Simulation summary

magnesium selenide (MgSe) in P4_2/mnm by GAM => lowest zone-centre optic mode frequency (negative when imaginary) 59.97 cm-1, ⟨ε_∞⟩ 4.337, n_avg (long-wavelength limit, mean over directions) 2.083, birefringence Δn (n_e − n_o) -0.004; vs experimental value: MgSe (halite type, Fm-3m): refractive index 2.48 (at 589 nm); MgSe (rock-salt, Fm-3m): electronic permittivity 5.95
Al5Y in P4/mmm by BEEF-vdW => lowest zone-centre optic mode frequency (negative when imaginary) 120.1 cm-1
Rb3K3TeS2Se3 in R3, +1.5% uniaxial strain along [1-100], other dimensions held by HSE06 => lowest zone-centre optic mode frequency (negative when imaginary) 39.42 cm-1
rhombohedral germanium telluride, +1.5% [0001]/[1-100] shear strain by AM05 => lowest zone-centre optic mode frequency (negative when imaginary) 74.11 cm-1